Calculated properties

With r2SCAN meta-GGA, we obtain for a Cl_i center in Ti2CN (space group I41/amd) (Cl takes a site of C and pushes that atom out, under 1 bar each of HCl and H2, if no compound forms) (remark: not checked against measurements; the lowest interstitial has a host atom off its site, which may take a high barrier to reach; in the undisturbed crystal it would dissolve less, bind to vacancies much more strongly and perhaps move faster; the small cell strains the interstitial, raising its energy) a log10 of the solubility in Cl atoms per host atom (100 °C) of -108.0, a log10 of the solubility in Cl atoms per host atom (400 °C) of -62.1 and a log10 of the solubility in Cl atoms per host atom (800 °C) of -40.7. With r2SCAN meta-GGA, we obtain for a Cl_i center in MoN (space group Pnma) (Cl takes a site of N and pushes that atom out, under 1 bar of Cl2, if no compound forms) (remark: not checked against measurements; the defect's cell may have distorted, which slightly raises its energy; the small cell strains the interstitial, raising its energy) a log10 of the solubility in Cl atoms per host atom (100 °C) of -83.2, a log10 of the solubility in Cl atoms per host atom (400 °C) of -48.3 and a log10 of the solubility in Cl atoms per host atom (800 °C) of -32.1.